We ran r²SCAN on Pb<sub>3</sub>SnO<sub>8</sub> in Immm and found that its mass density is 8.86 g cm⁻³, its energy relative to competing phases is 11 meV/atom and its atomization energy per atom is 4.05 eV per atom. We ran HSE on Ca<sub>2</sub>In<sub>2</sub>As<sub>2</sub>Te in P6<sub>3</sub>/mmc and found that its computed bandgap energy is 0.8 eV. We ran HSEsol on Cd11Zn4InPTe15 in Cm and found that its computed bandgap energy is 1.5 eV. We ran r²SCAN on MgHf<sub>7</sub>O<sub>6</sub>N<sub>6</sub> in Pa-3 and found that its lightest principal electron mass is 0.60 m_e, its maximum directional electron effective mass is 0.60 m_e, its CB to CB+1 separation ΔE at the CBM k-point is 0.35 eV, its smallest vertical gap to the next band up among states near the conduction band edge is 0.33 eV, its energy separation between the CBM and the opposite-spin conduction band edge is 0.00 eV and its hole effective mass in the lightest direction is 1.98 m_e. We ran r2SCAN+rVV10 on Zn<sub>9</sub>Se<sub>8</sub>Cl<sub>2</sub> in Pm and found that its computed bandgap energy is 1.9 eV. We ran r²SCAN on Mg4ScHf3N8 in R-3m and found that its mass density is 7.37 g cm⁻³, its energy relative to competing phases is 64 meV/atom, its atomization energy per atom is 5.86 eV per atom and its DOS(E<sub>F</sub>) is 0.24 per eV per atom. When RhV<sub>4</sub>S<sub>8</sub>(01-1) in P-1 is calculated with r²SCAN (remark: on (01−1), next to S and V), the energy barrier for dissociating gaseous H<sub>2</sub> on the surface (r²SCAN) is 1.03 eV, the r2SCAN activation energy for dissociation of adsorbed H<sub>2</sub> is 1.16 eV, the energy of the H<sub>2</sub> dissociation transition state with the r2SCAN functional is 1.03 eV and the DFT-r2SCAN energy of side-by-side H<sub>2</sub> dissociation products is 0.86 eV. When Eu<sub>6</sub>Cu<sub>22</sub>Cd in Fm-3m is calculated with r²SCAN, the formation energy is -0.1 eV per atom. We ran r2SCAN+U on NaMnFeO4 in P-1 and found that its formation energy is -1.8 eV per atom. When MnIn<sub>23</sub>As<sub>8</sub>Se<sub>23</sub>Br in Cm is calculated with r2SCAN+rVV10, the volume is 29 Å³ per atom. When BaCu<sub>6</sub>Si<sub>2</sub>(001) in Cmcm is calculated with r²SCAN, the E<sub>vac</sub> − E<sub>F</sub> is 2.3 eV. When BaCuGe in P6<sub>3</sub>/mmc is calculated with r²SCAN, the modulus of rigidity (G) is 22 GPa and the elastic modulus is 57 GPa. We ran r²SCAN on Tc<sub>2</sub>NiRu in Cmcm and found that its mass density is 11.34 g cm⁻³, its energy relative to competing phases is 13 meV/atom, its atomization energy per atom is 5.94 eV per atom and its DOS(E<sub>F</sub>) is 0.71 per eV per atom. When Sc2NiRu2Si in Cmcm is calculated with GGA-PBEsol, the volume is 15 Å³ per atom. We ran r²SCAN on B<sub>11</sub>C<sub>12</sub>N<sub>9</sub> in P-6m2 and found that its formation energy is -0.7 eV per atom. When Ca2Mn2N3 in C2/m is calculated with r²SCAN, the volume is 13 Å³ per atom. When TlCa<sub>16</sub>Si<sub>7</sub>O<sub>31</sub>F in Pm is calculated with PBE0, the net magnetization is 0.0 μB/atom. When ZnC<sub>2</sub>O<sub>4</sub> in P2<sub>1</sub>/c is calculated with r²SCAN, the mass density is 3.50 g cm⁻³, the energy relative to competing phases is 81 meV/atom and the atomization energy per atom is 5.34 eV per atom. When MgInAlP<sub>2</sub>Se in Pc is calculated with r2SCAN+rVV10, the formation energy is -0.8 eV per atom. We ran r²SCAN on Ni7Zn6Ge2 in R-3m and found that its formation energy is -0.2 eV per atom. We ran r²SCAN on Y11Al2Ge8 in I4/mmm and found that its mass density is 5.41 g cm⁻³, its energy relative to competing phases is 20 meV/atom, its atomization energy per atom is 4.90 eV per atom and its DOS(E<sub>F</sub>) is 0.37 per eV per atom. When ilmenite-type MgTiO<sub>3</sub> is calculated with r²SCAN, the lowest E<sub>f</sub> (antisite pair) is 1.46 eV. When Sr<sub>7</sub>Pb<sub>2</sub>B<sub>2</sub>N<sub>4</sub> in P4/nmm is calculated with r2SCAN+rVV10, the net magnetization is 0.0 μB/atom. We ran r²SCAN on Ti2CdSb3 in P-4m2 and found that its mass density is 7.34 g cm⁻³, its atomization energy per atom is 3.29 eV per atom and its DOS(E<sub>F</sub>) is 0.544 per eV per atom. When LiAl<sub>5</sub>As<sub>4</sub>S<sub>2</sub> in Pmc2<sub>1</sub> is calculated with r2SCAN+rVV10, the bulk modulus K is 64 GPa. We ran r²SCAN on LaPt<sub>4</sub>Ga in Cmmm and found that its volume is 18 Å³ per atom. When Zn<sub>3</sub>B<sub>2</sub>N<sub>4</sub> in R-3m is calculated with HSE, the formation energy is -0.3 eV per atom. We ran r²SCAN on TeSeO<sub>4</sub> in Pmc2<sub>1</sub> and found that its bulk modulus K is 27 GPa. We ran r²SCAN on Cu<sub>2</sub>NiAl in Pmma and found that its modulus of rigidity (G) is 42 GPa and its elastic modulus is 116 GPa. We ran r²SCAN on MnIr<sub>2</sub>Au<sub>2</sub>Al in P4mm and found that its volume is 15 Å³ per atom. We ran r2SCAN+rVV10 on Ti<sub>5</sub>Fe<sub>2</sub>Ru<sub>8</sub>Sn<sub>2</sub>Si<sub>3</sub>(10-11) in R-3m and found that its E<sub>surf</sub> is 3.0 J m⁻². When NiAs-type MgTe is calculated with r2SCAN+rVV10, the computed bandgap energy is 1.3 eV. Measurements on MgTe (phase not stated) find a band gap of 3.5 eV (approximate value).